Calculated properties

r2SCAN ΔSCF on r2SCAN+rVV10 geometries predicts that a C atom (bonded to 3 H and Al; C-Al 2.01 Å) of intact adsorbed AlMe3 on a-SiO2 with OH coverage of 4.1 nm⁻² (adsorbate coverage of 0.69 per nm²) (remark: its lab check passed, but had no case like this; one small patch, and a learned potential made the glass; the surface is metastable, as it has a lower form; at best metastable, as a reacted form is lower) has a C 1s core ionization energy (relative to the vacuum level of the surface with no adsorbate, calibrated using one experimental peak) of 288.65 eV.